Compound & Symmetry & Functional & Volume [Å³ per atom] \\
\hline
ZrRu4Al3 & P4/mmm & DFT-r2SCAN & 14.3 \\